When an isolated slab with 6 metal-atom layers built from bulk P21/c HfO2 in the (001) orientation (2×1 cell, bare, doped with 1 Zr for Hf per 53 Å² cell, dopants in the outermost cation layer) is calculated with r2SCAN+rVV10 (remark: not checked against measurements), the solution energy (taking up monoclinic ZrO2 and giving off monoclinic HfO2) is -0.195 eV per Zr and the change in vacuum-level discontinuity on dopant incorporation (surface near the dopants minus remote surface) is -0.07 eV.